the aqueous cleavage of the Ti-N bond of Ti(OOH)(OH)2-NHTi(OH)3 (a cluster model of titanium nitride in peroxide) by HCl (3 further explicit waters, etchant at 1 mol/L, its parts already together, a path on which the metal first binds the new group) was studied in LC-ωPBE-D3(BJ)/SMD//B3LYP-D4 (remark: this method missed its lab check; the change with temperature is unreliable; rough, as its top isn't a saddle; the metal has fewer neighbors than in many solids, so may react far more easily than its film; the metal may hold too few waters; ωB97M-V's barriers on metals are below measured ones; forms with a further bridge, which can be much lower, were left out), where its log10 of the per-bond transition state theory rate in s⁻¹ at 80 °C with 1 M preformed etchant complex equals 3.9.